We ran scalar-relativistic r2SCAN on the nickel–germanium neutral-atom pair in isolation (lowest state identified, spin-unrestricted SCF) (remark: spin-contaminated, so the true ground state's may differ) and found that its net unpaired electron count at an internuclear distance of 1 Å is 2 and its net unpaired electron count at an internuclear distance of 2 Å is 0.00.